Computed values

Calculations on ordered Zr0.25Ti0.75O2 (#8) ((010) plane strained biaxially by +2%) with CHGNet 0.3.0 (machine-learned potential) yield a cell volume per atom of 12.8 Å^3/atom. Calculations on AuCuBrI (#156) with PBE+D3 yield a formation energy of -0.21 eV atom⁻¹.